Computed values

Si at the coincidence interface of Cu(111) with Si-terminated 3C-SiC(111), area per solute 0.72 nm², supercell with 13:9 surface cells, rotation angle 13.9°, in-plane strains in SiC of -1.4% and -1.4% by RPBE (remark: the same calculation in r2SCAN missed its lab check; an idealized interface, with no sites tried inside the SiC; the conductor would break within itself first) => Rice-Wang change in work of separation per solute atom, solute on the Cu fracture surface (negative if embrittling) 0.04 eV
bixbyite In$_2$O$_3$, iron interstitial defect (Fe$_{\mathrm{i}}$), within the relaxation time approximation at 300 K, 1 × 10^20 defects per cm^3, each with charge +2 and 4 unpaired electrons, no scattering by free carriers by PBEsol (partly with r2SCAN force constants) + T-matrix and Boltzmann transport (remark: the same calculation in r2SCAN missed its lab check on dopants that give free carriers; the defect's scattering is probably a little low; leaves out scattering by the defect's spin or reorientation; may not be converged in the phonon mesh; rough, as an atom is too loosely held to be harmonic) => upper cutoff frequency for 50% of the cumulative phonon thermal conductivity 1.2 THz, phonon mean free path Λ corresponding to a normalized cumulative thermal conductivity of 50% 61 nm
reaction Ir(EtCp)(chd)* → Ir(cyclo[C(CHCH3)CHCHCHCH])(chd)* + H* on Ir(111) precovered with 7.4 O per nm², 1.61 nm² cell, chd: 1,3-cyclohexadiene by rev-vdW-DF2 (remark: this method missed its lab check on clean surfaces' barriers; includes a transfer of charge that depends on the cell, and is probably overstated; an adsorbed state may be short-lived; the barrier may be too high, as the path starts above the reactants' lowest state) => intrinsic activation energy of the surface step, from the adsorbed reactant 1.00 eV
clean (110) facet of Mo, reaction C2H5S* + H2 → EtSH + H* at a full inhibitor layer of ethanethiol (bound by EtSH → C2H5S* + ½ H2; 5.9 per nm²), at a gas pressure of 10 Pa, in a 1.54 nm² simulation cell by transition-state theory on rev-vdW-DF2//r2SCAN+rVV10 (remark: r2SCAN+rVV10 missed its lab check on layers' densities and losses; with estimated vibrations) => Arrhenius activation energy for product desorption into the gas phase at 250 °C 0.65 eV, log10 k$_{des}$ (k$_{des}$ in s⁻¹) for the gaseous product at 250 °C 11.8
gas-phase electron-impact dissociative ionization Ga(PH$_3$) + e⁻ → Ga⁺ + PH$_3$ + 2e⁻ by PBE0-D3(BJ)//ωB97X-D3(BJ) (remark: not checked against measurements) => thermochemical onset at 0 K 6.37 eV
gas-phase reaction Co(OAc)3 → Co(OAc)2 + OAc by PBE0-D3(BJ) => Co-O bond distance to the departing ligand in the reactant complex 1.908 Å, total Wiberg-Mayer bond index to the leaving ligand 0.81, Bader charge of the leaving ligand in the reactant -0.50 e, electronic dissociation energy to unrelaxed fragments 289 kJ/mol
boron-doped wurtzite AlN (8.33% of cation sites) with dopants only in alternate basal planes, variable-cell relaxation to zero stress, Al$_{44}$B$_4$N$_{48}$ supercell, single-domain state by DFT (LDA) (remark: the same calculation in r2SCAN+rVV10 missed its lab check) => piezoelectric coefficient d$_{33}$ 5.6 pm/V, piezoelectric coefficient d$_{31}$ -2.3 pm/V, piezoelectric coefficient d$_{15}$ -2.4 pm/V, substrate-clamped piezoelectric response d33,f along c 4.19 pm/V
gas-phase reaction Rh(C5Me5)(chd) + NH3 → Rh(NH2)(chd) + C5Me5H, chd: 1,3-cyclohexadiene by r2SCAN-D4//PBE0-D3(BJ) (remark: not checked against measurements) => ΔrH(298 K) 195.4 kJ/mol
theta-Al$_2$O$_3$, complex formed by a vacant aluminum site and a vacant oxygen site (Vac$_{\mathrm{Al}}$–Vac$_{\mathrm{O}}$), charge +1, spin 1, on the Al site with 4 O at a mean 1.77 Å and the O site with 3 Al at a mean 1.83 Å, about C1 symmetry, nucleus: O with 4 Al at 1.80 to 2.03 Å, 2.63 Å from the atom with the most spin by hybrid DFT (HSE06) => principal component of A(¹⁷O) with the smallest absolute value -0.61 MHz, principal component of A(¹⁷O) with the second-largest magnitude -0.63 MHz, principal component of A(¹⁷O) with the largest absolute value -8.84 MHz, core contribution to the ¹⁷O Fermi contact term 2.08 MHz
Al$_3$Ni (Pnma), vacant aluminum site (Vac$_{\mathrm{Al}}$) by RPBE + transition-state theory with r2SCAN vibrations (remark: the same calculation in r2SCAN missed its lab check on diffusion in compounds) => log10 of the defect diffusion coefficient along the a axis in cm²/s at 300 °C -6.7
monoclinic HfO$_2$, silicon replacing hafnium (Si$_{\mathrm{Hf}}$), neutral charge state, relaxed off-site Si, orientation-averaged by PBEsol (partly with r2SCAN force constants) + T-matrix and Boltzmann transport (remark: the same calculation in r2SCAN missed its lab check; the host's anharmonic force constants fit less well than usual; rough, as an atom is too loosely held to be harmonic) => number density of defects degrading the 300 K lattice thermal conductivity by 10% 7.6e+18 per cm³, number density of defects degrading the 300 K lattice thermal conductivity by 50% 1.4e+20 per cm³
gaseous WOF4(OMe2)⁻, doublet, anion of: (dimethyl ether)tetrafluorooxotungsten by ωB97X-D3(BJ) => Hirshfeld spin population on each F atom 0.05, Hirshfeld spin population on the dimethyl ether ligand 0.00
an isolated pair of neutral Ru and Re atoms, lowest electronic state found, relative to the separate atoms by scalar-relativistic MP2 (remark: not checked against measurements; lacks spin-orbit coupling, which matters here; far from CCSD(T), as second order isn't enough) => interaction potential at an internuclear distance of 1.5 Å 11.15 eV, interaction potential at an internuclear distance of 1.6 Å 3.406 eV
Sr-doped ferroelectric ZrO$_2$ (Pca21, 6.25% cation substitution, 3.12% of O sites vacant for charge compensation) with dopants filling adjacent (001) cation planes one after another, mechanically free Zr$_{30}$Sr$_2$O$_{62}$ cell, single-domain switching by way of Pbcm, oxygen traversing the cation layers by DFT (LDA) (remark: not checked against measurements) => barrier height for polarization switching 132.0 meV per formula unit, total energy change on polarization reversal with the dopant configuration frozen -0.1 meV per formula unit, spontaneous polarisation along c, taken as half the switched charge 61.5 μC cm⁻²
Si(100)-(2×1), with one H on each dimer atom, carrying the product of MoO2Br2 → MoOBr2(H)* + O* (with what it took from the surface in brackets), reaction MoHOBr2* + H2 → MoH2Br2(OH)*, at a gas pressure of 10 Pa, in a 1.18 nm² simulation cell by transition-state theory on optB88-vdW//r2SCAN+rVV10 (remark: not checked against measurements; a higher saddle may lie on the way; with estimated vibrations) => base-10 logarithm of the unimolecular rate constant from the adsorbed state in s⁻¹ at 250 °C -5.1
alpha-quartz SiO$_2$, helium interstitial defect (He$_{\mathrm{i}}$), in the energetically most favorable arrangement on its migration route by DFT (PBEsol) (remark: not checked against measurements) => minimum principal component of the elastic dipole tensor for q = 0 (positive = expansive) 0.9 eV, second-largest principal component of the elastic dipole tensor for charge state 0 (positive if the defect expands the lattice) 2.0 eV, maximum eigenvalue of the elastic dipole tensor P$_{ij}$ for q = 0 (positive = expansive) 3.2 eV
amorphous InGaZnO4 of low density (5.53 g/cm³), Ga atom (bonded to 5 O at 1.89 to 2.14 Å), defect-free, quenched sample 3 by r2SCAN with semicore states (remark: such values missed their lab check; a learned potential made the glass) => C_Q(⁷¹Ga) 12.6 MHz
(CH$_3$)$_3$CN adlayer on Si-terminated Mo$_5$Si$_3$(110), supercell area of 1.68 nm² by RPBE//rev-vdW-DF2 (remark: not checked against measurements; at best metastable in rev-vdW-DF2; a forced packing, past saturation; may be far too high, as forms that rebuild the surface were set aside) => ΔE$_f$ per adsorbate at θ = 6.0 nm⁻² (ref. CH$_4$(g), NH$_3$(g), H$_2$(g)) 6.70 eV
CH$_3$C adlayer on Si-terminated CoSi$_2$(111), supercell area of 1.12 nm² by r2SCAN+rVV10//rev-vdW-DF2 (remark: not checked against measurements; the surface itself rearranges; lies above a mixture of thinner and denser layers in rev-vdW-DF2) => average formation energy per adsorbate with respect to CH$_4$ and H$_2$ gases, 2.7 adsorbates/nm² 2.59 eV, average formation energy per adsorbate with respect to CH$_4$ and H$_2$ gases, 4.5 adsorbates/nm² 2.55 eV
4H-SiC (P63mc), Cu on Si's site, on the hexagonal site of Si, net spin 1 μB at charge -2 and 0 μB at charge -3 by DFT (r2SCAN) (remark: this method missed its lab check) => trap level E$_t$ − E$_v$ (-2/-3) 2.36 eV, trap depth E$_c$ − E$_t$ (-2/-3) 0.25 eV
migration of the B atom from a deeper site toward the Al-terminated (100) surface of RuAl, initial state: most stable subsurface site down to 2.15 Å, final state: most stable surface site, 1.4 B atoms nm⁻² by RPBE on rescaled rev-vdW-DF2 geometries (remark: not checked against measurements; metastable, as a structure with a displaced host atom lies lower) => overall energy barrier without zero-point correction 0.92 eV
porous organosilicate glass (SiCOH) with a CH3:Si ratio of 2:3 (Si$_{27}$C$_{18}$O$_{45}$H$_{54}$ model), one Cl2 molecule, static, min.-energy site, 1 cell, d(center–nearest atom) = 3.02 Å in pristine glass, min. contact d(Cl···O) = 2.69 Å by r2SCAN+rVV10 (remark: the glass is a bond-switching model; for the intact gas, which may also react with the glass) => highest harmonic normal-mode frequency of the gas species with the glass network fixed 510 cm⁻¹, 2nd highest harmonic frequency of the guest (host atoms fixed) 100 cm⁻¹, ω$_{harm}$ of the guest (3rd highest mode, fixed host) 90 cm⁻¹, guest harm. vib. freq. (4th highest, glass fixed) 60 cm⁻¹, guest harm. vib. freq. (5th highest, glass fixed) 40 cm⁻¹, guest harm. vib. freq. (6th highest, glass fixed) 30 cm⁻¹
gas-phase ligand-exchange intermediate (reactants CoCl$_2$ + AlH$_3$, products CoHCl + AlH$_2$Cl), quartet, with both the old and the new bonds by ωB97X-D3(BJ) => entropy with respect to the infinitely separated reactants (298 K, 1 bar) -123.0 J/(mol K), d(Co–Al) of the additional bond between the reactants 2.73 Å, Co–Al Mayer BO (additional inter-reactant bond) 0.26, Σq_Hirshfeld (atoms of reactant 1) 0.05 e, spin density summed over the first reactant's atoms 2.91
N(CH$_3$)$_2$ adlayer on the Si-terminated (10$\bar{1}$1) surface of hexagonal MoSi$_2$, supercell area of 1.07 nm² by RPBE//rev-vdW-DF2 (remark: not checked against measurements; the surface itself rearranges; at best metastable in rev-vdW-DF2; may be far too high, as forms that rebuild the surface were set aside) => ΔE$_f$ per adsorbate at θ = 7.5 nm⁻² (ref. CH$_4$(g), NH$_3$(g), H$_2$(g)) 4.03 eV